First-principles data

crystal & space group & case & method & remark & net spin magnetisation per cell [μ_B] & largest local magnetic moment (spin contribution) [μ_B] \\
\hline
trigonal HfSnS3Se & P3m1 & As_S defect (site 2 of 3), 1 out of 12 & vdW-DF-cx & doubtful & 0.074 & 0.023 \\